First-principles data

## Ac2O2(CN2) (P-3m1)
DFT (r2SCAN) results
electron mass (in the ab plane): 0.51 m_e
electron mass (along c): 0.66 m_e

## monoclinic As1 Ba6 N1 Sb2 (P2_1/c)
r2SCAN+rVV10 results
mean electron effective mass: 0.74 electron masses

## tetragonal Ba1 Ge1 Rh2 Sn1 (I4mm)
DFT (r2SCAN) results
volume: 23 Å³ per atom

## monoclinic Br2 H2 O2 Pb1 Sr1 (Cm)
DFT (r2SCAN) results
elastic constant (C11): 53.3 GPa
elastic constant (C12): 22.3 GPa
elastic constant (C13): 20.7 GPa
elastic constant (C22): 60.9 GPa
elastic constant (C23): 17.9 GPa
elastic constant (C33): 38.7 GPa

## cubic Br6 Hg2 Tl1 U1 (Fm-3m)
hybrid DFT (HSE06) results
computed band gap: 1.6 eV

## MnSnF4 (C2/c)
r2SCAN+U results
mean electron effective mass: 0.53 electron masses

## monoclinic C5H12GaN (P2_1/c)
r2SCAN+rVV10 results
hole mass (at 7° from the normal to the ab plane): 0.93 m_e
hole mass (at 7° from a): 3.2 m_e
hole mass (along b): 4.1 m_e

## rhombohedral Al3 Au6 Ca2 (R-3c)
DFT (r2SCAN) results
mean Bader charge (Ca): 1.49 e
mean Bader charge (Au): -1.37 e
mean Bader charge (Al): 1.74 e

## tetragonal Ca1 Cl6 Sn1 Sr1 (P4_2nm)
r2SCAN+rVV10 results
energy above hull: 64 meV/atom
cohesive energy: 3.98 eV/atom
density: 2.76 g/cm³
formation energy with spin-orbit coupling: -2.254 eV/atom

## orthorhombic Na1 Rb1 Se3 (Cmc2_1)
r2SCAN+rVV10 results
nearest neighbours (Se–Se): 2.39 Å
nearest neighbours (Na–Se): 2.96 Å
nearest neighbours (Rb–Se): 3.41 Å

## K3Ce3PuS8 (R-3m)
r2SCAN+rVV10 results
formation energy: -2.1 eV per atom

## HfIr2Al3 (Pmc21)
DFT (r2SCAN) results
states at Fermi level with spin-orbit coupling: 0.32 per eV per atom
cohesive energy with spin-orbit coupling: 5.79 eV/atom

## orthorhombic Bi1 Cs1 Rb1 Tl1 (Imm2)
r2SCAN+rVV10 results
electrons per atom (filled shells, Tl 6p): 1.8
electrons per atom (filled shells, Bi 6s): 1.7
band centre from the Fermi level (filled shells, Bi 6s): -10.27 eV
electrons per atom (filled shells, Bi 6p): 4.0
band centre from the Fermi level (filled shells, Bi 6p): -1.43 eV

## monoclinic Cl2 Te3 (P2_1/c)
r2SCAN+rVV10 results
electron mass (along b): 1.1 m_e
electron mass (at 5° from c): 1.9 m_e
electron mass (at 5° from the normal to the bc plane): 2.6 m_e

## orthorhombic Mo3 S6 Se2 Ta1 (Pmm2)
r2SCAN+rVV10 results
shear modulus: 35.8 GPa
Young's modulus: 88.7 GPa
Poisson ratio: 0.24
density: 5.97 g/cm³
hydrostatic bulk modulus: 42.8 GPa
universal anisotropy index: 5.7

## monoclinic Ca1 Fe4 Na4 O24 P6 (C2)
r2SCAN+U results
net magnetic moment: 0.0 μB per atom

## cubic S8 Sc6 Zr1 (Fm-3m)
hybrid DFT (HSE06) results
computed band gap: 0.0 eV

## hexagonal Cr2 N1 Rh1 (P-6m2)
DFT (r2SCAN) results
formation energy: -0.4 eV per atom

## orthorhombic Ba1 F5 In1 (P2_12_12_1)
r2SCAN shifted to the HSE06 gap results
refractive index at 589 nm (along a): 1.57
refractive index at 589 nm (along b): 1.57
refractive index at 589 nm (along c): 1.59

## orthorhombic At2 Bi3 Na1 O4 (Amm2)
DFT (r2SCAN) results
hole mass (along b): 0.49 m_e
hole mass (along a): 0.58 m_e

## monoclinic Cl4 H2 (Cm)
r2SCAN+rVV10 shifted to the HSE06 gap results
refractive index at 589 nm (along b): 1.54
refractive index at 589 nm (at 24° from a): 1.57
refractive index at 589 nm (at 37° from c): 1.92

## FeCo3 (Immm)
DFT (r2SCAN) results
reflectance (450 nm): 52 %
reflectance (550 nm): 51 %
reflectance (633 nm): 50 %
reflectance (650 nm): 51 %

## monoclinic Co1 Ga1 (P2_1)
DFT (r2SCAN) results
plasma frequency: 1.88 eV
rms Fermi velocity: 1.75 ×10⁵ m/s
resistivity times mean free path: 25.7 ×10⁻¹⁶ Ω m²
lowest plasma frequency: 1.20 eV
highest plasma frequency: 2.45 eV
resistivity times mean free path along best axis: 15.2 ×10⁻¹⁶ Ω m²

## tetragonal Al1 Co1 Pt2 (I4/mmm)
DFT (r2SCAN) results
reflectance (450 nm): 54 %
reflectance (550 nm): 56 %
reflectance (633 nm): 56 %
reflectance (650 nm): 55 %